Task: estimate the LDA result for Al2 C3 N3 Ti8 in P3m1.
Answer: electronic density of states near the Fermi level (within about 0.4 eV) 0.416 states/eV per atom

Task: estimate the PBEsol result for Co1 Cu6 Ni3 Pt2 in Cm.
Answer: electronic density of states near the Fermi level (within about 0.4 eV) 0.942 states/eV per atom, spin polarization ratio near the Fermi energy -36.82 %, max. atomic spin moment m_s 1.591 Bohr magnetons and formation energy referenced to the Amm2 phases of PtNi₂Cu₃ and PtCo₂Cu₃ 8.233 meV per atom

Q: What does HSE06 give for the Mo(W) defect in Hf1 O8 Ti2 W1 in P-4m2 (substituted fraction x = 1/4)?
A: The electronic density of states near the Fermi level (within about 0.4 eV) is 0.111 states/eV per atom.

Q: What does r2SCAN give for the Mn(Ti) defect in Co3 Ni1 Ti2 in R-3m (substituted fraction x = 1/8) (remark: doubtful: the cells may be in different spin or electronic states, so their differences needn't come from the stated change)?
A: The electronic density of states near the Fermi level (within about 0.4 eV) is 0.914 states/eV per atom.